Computed values

NaMgAsO4 (I-4) (at 20 GPa) was studied in r2SCAN+D3(BJ)-ATM+SOC, where its atomic volume equals 11.1 Å³ per atom. Within r2SCAN+D3(BJ), La<sub>6</sub>MoO<sub>12</sub> (R-3, no. 148) (biaxially strained by +1.5% in the (10-10) plane) is found to have a mean clamped-ion dielectric constant of 4.550 and an orientationally averaged refractive index in the long-wavelength limit of 2.133. Zr<sub>6</sub>AlC (R-3, no. 148) (using the Zr<sub>6</sub>AlO cell parameters) was studied in r2SCAN, where its near-Fermi-level density of states (DOS, window half-width ≈ 0.2 eV) equals 0.927 states/eV per atom. Pd<sub>2</sub>AuAgSn (P3m1, no. 156) was studied in optB88-vdW, where its formation energy per atom equals -0.18 eV atom⁻¹. Ga<sub>4</sub>BSb<sub>5</sub> (Imm2, no. 44) was studied in r2SCAN, where its atomic volume equals 26.4 Å³ per atom. Within PBEsol, Al<sub>2</sub>Se<sub>5</sub> (I4/m, no. 87) is found to have a formation energy per atom of -0.56 eV atom⁻¹. Within BEEF-vdW, Cu<sub>2</sub>MnZrS<sub>4</sub> (Fmm2, no. 42) is found to have a formation energy per atom of -0.84 eV atom⁻¹. Within r2SCAN, Pd<sub>3</sub>Zn (Pm-3m, no. 221) is found to have an atomic volume of 14.5 Å³ per atom. SrNi<sub>2</sub>Si<sub>2</sub>N (I4/mmm, no. 139) (uniaxial ε_[100] = +3%, ε<sub>⊥</sub> = 0) was studied in r2SCAN, where its minimum optical phonon frequency ω<sub>min</sub> at the Γ point (imaginary modes negative) equals 132.8 cm^-1. Within r2SCAN, Pb2VO4 (I4/mmm) is found to have a volumetric mass density of 9.288 g/cm³, an average nearest-neighbor distance of 2.122 Å, a cell length a of 3.799 Å, a cell parameter along the c axis of 13.12 Å and an average distance from the Pb site to its 9 nearest neighbors of 2.698 Å. Within vdW-DF3-opt1, Sn<sub>5</sub>GeSi<sub>3</sub>C<sub>3</sub> (Cm, no. 8) (biaxially strained by +2% in the (010) plane) is found to have a calculated energy gap of 0.00 eV. ordered Cd<sub>0.2</sub>Zn<sub>0.8</sub>Se (R3m, no. 160) (biaxially strained by -1.5% in the (0001) plane) was studied in PET-MAD-S 1.6 (machine-learned potential), where its minimum optical phonon frequency ω<sub>min</sub> at the Γ point (imaginary modes negative) equals 30.48 cm^-1.